r2SCAN, against HSE06's band edges run on 4H-SiC [P63mc], Al on Si's site finished: acceptor ionisation energy (EA − EV) = 0.24 eV, trap depth of the deepest defect level, relative to the nearest band edge = 0.24 eV
r2SCAN+rVV10, against HSE06's band edges run on Mg4TeSe2S [P-4m2], As substituting for Se finished: acceptor ionisation energy (EA − EV) = 1.08 eV, trap depth of the deepest defect level, relative to the nearest band edge = 1.08 eV, defect-related photoluminescence (PL) peak energy = 1.29 eV, classical energy barrier to non-radiative capture at the defect = 0.84 eV
r2SCAN, against HSE06's band edges run on GaGeO3 [P-31m], Zn substituting for Ga finished: acceptor ionisation energy (EA − EV) = 1.09 eV, trap depth of the deepest defect level, relative to the nearest band edge = 1.09 eV, defect-related photoluminescence (PL) peak energy = 2.26 eV, classical energy barrier to non-radiative capture at the defect = 2.19 eV
r2SCAN, against HSE06's band edges run on SnTiO4 [Cmmm], Al substituting for Ti finished: acceptor ionisation energy (EA − EV) = 0.69 eV, trap depth of the deepest defect level, relative to the nearest band edge = 0.69 eV
r2SCAN+rVV10, against HSE06's band edges run on ZnCd2Te3 [Cc], Ag substituting for Cd finished: acceptor ionisation energy (EA − EV) = 0.14 eV, trap depth of the deepest defect level, relative to the nearest band edge = 0.14 eV
r2SCAN, against HSE06's band edges run on MgCu2SiSe3S [Cm], P substituting for Se finished: acceptor ionisation energy (EA − EV) = 0.86 eV, trap depth of the deepest defect level, relative to the nearest band edge = 0.86 eV
r2SCAN, against HSE06's band edges run on wurtzite GaN [P63mc], Zn on Ga's site finished: acceptor ionisation energy (EA − EV) = 0.57 eV, trap depth of the deepest defect level, relative to the nearest band edge = 0.57 eV
a hydrogen-like model (on r2SCAN's band mass) run on CdAg2SiSe2S2 [C2], Ga substituting for Si (remark: a hydrogen-like estimate) finished: acceptor ionisation energy (EA − EV) = 0.15 eV, trap depth of the deepest defect level, relative to the nearest band edge = 0.15 eV